Calculated properties

compound & case & method & remark & quadrupole coupling C_Q of ⁷¹Ga [MHz] \\
\hline
InGaZnO4 in a low-density amorphous state at 5.24 g/cm³ & Ga atom (bonded to 4 O at 1.81 to 1.89 Å), undefected host, quenched structure no. 6 & r2SCAN with semicore states & such values missed their lab check; a learned potential made the glass & 14.4 \\